First-principles data

Calculations on the (110) face of Ba$_2$P [Fd$\bar{3}$m] (11.6 Å thick film) with DFT-PBEsol yield a workfunction of 2.23 eV.
Calculations on the (11$\bar{2}$0) face of ordered In$_{0.75}$Ga$_{0.25}$P$_{0.25}$As$_{0.75}$ [P3m1] (10.5 Å thick film) with PBEsol+D3(BJ) yield an electron affinity of 4.04 eV.